{"formula": "bilayer of α-In2Se3 (fourfold side down) on α-In2Se3 (fourfold side up) midway between AcBbA BcCaB and AcBbA CaAbC stacking", "case": "sites lettered from the bottom, anions in capitals", "xc": "HSE06-D3(BJ) on r2SCAN+rVV10 geometries", "remark": "not checked against measurements; a layer's own planes slip at some shifts, so it may keep its form only by symmetry; sensitive to the layer spacing, which this method didn't relax", "energy relative to AcBbA BcCaB stacking [meV per unit cell]": 30.57}